Simulation summary

[HSE06] NaAuS2O8 (P2_1/c), neutral oxygen monovacancy (site 2 of 4), supercell size: 48 atoms, reference: pure elements (remark: doubtful: it includes the strain energy of another functional's geometry): defect formation enthalpy ΔH_f = 1.5 eV
[r2SCAN] neptunium diboride (NpB2) (P6/mmm), neutral interstitial hydrogen atom, 24-atom host supercell, B-rich regime (remark: doubtful): defect formation enthalpy ΔH_f = 0.5 eV